Computed values

Crystal; System; Theory; Result
monoclinic hafnium oxide; Zr–N defect pair (Zr(Hf)–N(i)), charge +2, spin 1/2, about C1 symmetry, nucleus: Hf with 7 O at 2.03 to 2.26 Å and 1 N at 2.93 Å, 2.93 Å from the atom with the most spin; HSE06; "net spin on the atom (in its Voronoi cell) 0.007 electrons; net s spin on the atom (in its PAW sphere) 0.001 electrons; net p spin on the atom (in its PAW sphere) 0.001 electrons; net d spin on the atom (in its PAW sphere) 0.004 electrons"
4H-silicon carbide; B–P defect pair (B(C)–P(Si)), 4H polytype, charge +1, spin 1/2, on the quasi-cubic site of C and the quasi-cubic site of Si, about C1 symmetry, nucleus: Si with 3 C at 1.87 to 1.90 Å and 1 B at 2.02 Å, 2.02 Å from the atom with the most spin; DD-PBE0 on HSE06 geometries; net spin on the atom (in its Voronoi cell) 0.066 electrons